Computed values

formula; space group; case; theory; remark; frequency of the lowest Γ-point optical mode (negative values denote imaginary frequencies) [cm^-1]
La2Au2GePb; P3m1; -; PET-MAD-S 1.6 (machine-learned potential); -; 41.18
TiSiC2; P3m1; -1% biaxial strain in the (0001) plane; PET-OMat-S (machine-learned potential); -; 180.1
ordered Ta0.5Nb1.5AsN; Pmm2; -; SevenNet-l3i5 (machine-learned potential); doubtful: it relaxed to a cell whose proportions differ from the given one's by over 8%; -52.18
ordered InAl0.5Ga0.5Se3; R3; -; MACE-MPA-0 (machine-learned potential); -; 31.58
ZrSi4C5; I-4; -; SevenNet-l3i5 (machine-learned potential); -; 181.0
SrAl4; I4/mmm; -; DFT (PBE); -; 62.00
2H-silicon carbide; -; uniaxially strained by -1% along [11-20]; GFN1-xTB (tight binding); -; 233.1
ordered Mg0.625Zn0.375Se; R3m; -; MACE-MPA-0 (machine-learned potential); -; -77.35
Li3PS4 (lithium thiophosphate); I-42m; under 2.5 GPa; DFT (PBEsol); -; 82.76
Zn4S3Se; P3m1; at 1.5 GPa; Stillinger-Weber (force field); -; 63.38
Ru4Pt2NiAl7; P4mm; -; MACE-MPA-0 (machine-learned potential); -; 48.07
Hf3ZrN4; Pm-3m; -; MACE-MPA-0 (machine-learned potential); -; 100.0
α-lead(II) oxide; -; -; PBEsol+D3(BJ); -; 87.97
CrNbO4 (chromium niobate); Cmcm; -; PET-OMat-S+D3(BJ) (machine-learned potential); not the ground state; 133.0
ordered Li0.5Na0.5O; P4/mmm; -; SevenNet-0 (machine-learned potential); -; -151.4
Al2B2N3As; P3m1; -; PET-OMat-S (machine-learned potential); -; 104.5